Simulation summary

HSE06 gives the Bi_Se defect (next to 2 Ge and 1 Sn) in a sheet of GeSe2Sn (site fraction 1/16) (remark: doubtful: it relaxed to a cell whose proportions differ from the given one's by over 8%) a theoretical largest spacing between adjacent energy levels near the Fermi level of 0.779 eV and a theoretical E_LUMO − E_HOMO of 0.000 eV.